With DFT-r2SCAN, we obtain for ordered Mg0.5Zn0.5Ge0.5Si0.5As2 (I-4) a K_0 of 68 GPa. With DFT-PBEsol, we obtain for ScMnFeCoC (Pmmm) an electronic DOS in a window of about ±0.4 eV centered on the Fermi energy of 0.904 states/eV per atom, a spin polarisation of the electronic states near the Fermi level of -33.05 %, a largest local spin magnetic moment μ_spin of 1.522 μ_B, a spin-orbit-induced magnetic anisotropy energy (positive for an easy axis) of -0.107 meV atom⁻¹, a MAE per unit volume (positive for easy-axis anisotropy) of -1.552 MJ/m³ and an orbital magnetic moment μ_L of the most magnetic species of 0.031 μ_B. With DFT-HSE06, we obtain for Nb4N5 (110) (I4/m) (14.5 Å thin film) (remark: doubtful: it includes the strain energy of another functional's geometry) a specific surface energy of 2.3 J/m^2. Calculations on Hf4CN (I4_1md) with vdW-DF2 yield an electronic DOS in a window of about ±0.4 eV centered on the Fermi energy of 0.513 states/eV per atom. With r2SCAN+SOC, we obtain for ordered W0.4Mo0.6 (I4/mmm) an electronic DOS in a window of about ±0.2 eV centered on the Fermi energy of 0.480 states/eV per atom. With optB88-vdW, we obtain for neutral Ga on the La site (Ga_La) in La2Rh4GaSn3 (P-4m2) (30-atom host supercell, chemical potentials taken from the elemental phases) (remark: doubtful: it includes the strain energy of another functional's geometry) a defect formation energy of 2.1 eV. Calculations on a neutral vacant Zr site (Va_Zr) in Mg3ZrIr4 (Im-3m) (simulation box of 32 atoms) with mBEEF (remark: doubtful: the average over energy may be far from the value at the Fermi level itself, and can even change the other way) yield an electronic DOS in a window of about ±0.4 eV centered on the Fermi energy of 0.620 states/eV per atom. With BEEF-vdW, we obtain for the (100) surface of Ag7Cu2 (C2/m) (8.6 Å film) an E_vac − E_F of 4.5 eV. With DFT-PBEsol, we obtain for Ti3Cu2Ga (110) (P4/mmm) (5.9 Å thin film) an E_vac − E_F of 4.0 eV. With r2SCAN+D3(BJ), we obtain for a Bi substitutional on S (Bi_S) in 1T-PtS2 (P-3m1) (1 in every 18 substituted) (remark: doubtful: the k-mesh, or the interpolation on it, may be too coarse) a c-axis length of 5.178 Å and a relative change in volume per atom of 1.956 %. Calculations on Ba4Mg5La (110) (P4/mmm) (8.9 Å thin film) with DFT-PBEsol yield an electronic DOS in a window of about ±0.2 eV centered on the Fermi energy of 1.275 states/eV per atom. With DFT-r2SCAN, we obtain for Ti substituting for Al (site 9 of 9) in InAl9Sb10 (P1) (1 in 18) a net spin magnetic moment per cell of 1 μ_B and a largest local spin magnetic moment μ_spin of 0.956 μ_B. Calculations on LaCo4B (P6/mmm) with PBEsol+DMFT yield a maximum dynamically screened moment of a d shell in the paramagnetic state of 1.266 μ_B and a largest instantaneous d-shell magnetic moment of 1.747 μ_B. Calculations on Ti2VGe6 (C222) with PET-OMat-S (machine-learned potential) yield a lowest zone-centre optic mode frequency (negative when imaginary) of 96.25 cm^-1. Calculations on NbMoWPt2Si6 (Cm) with HSE12s yield an electronic DOS in a window of about ±0.4 eV centered on the Fermi energy of 0.353 states/eV per atom and a ΔE_mix vs. Cm NbMo2Pt2Si6 and Cm NbW2Pt2Si6 of 0.849 meV atom⁻¹. With HISS, we obtain for PdAuBi6 (11-20) (R-3) (10.5 Å thin film) (remark: doubtful: it includes the strain energy of another functional's geometry) a specific surface energy of 0.4 J/m^2.